compound & functional & computed energy gap of HfSe$_{3}$ [eV] & computed energy gap of GeS [eV] \\
\hline
germanium monosulfide/hafnium triselenide van der Waals heterostructure & HSE06 with r2SCAN's spin-orbit shift & 1.05 & 2.38 \\